Simulation summary

According to PBE0, a N self-interstitial paired with a N self-interstitial in wurtzite aluminum nitride [P63mc] has a binding energy Eb for (N_{i}-N_{i})[+2] formed from N_{i}[+1] + N_{i}[+1] (positive means attraction) of 1.91 eV, a binding energy Eb for (N_{i}-N_{i})[+1] formed from N_{i}[0] + N_{i}[+1] (positive means attraction) of 2.07 eV, a binding energy Eb for (N_{i}-N_{i})[0] formed from N_{i}[0] + N_{i}[0] (positive means attraction) of 1.61 eV, a binding energy Eb for (N_{i}-N_{i})[−1] formed from N_{i}[−1] + N_{i}[0] (positive means attraction) of 0.91 eV and a binding energy Eb for (N_{i}-N_{i})[−2] formed from N_{i}[−1] + N_{i}[−1] (positive means attraction) of 0.17 eV.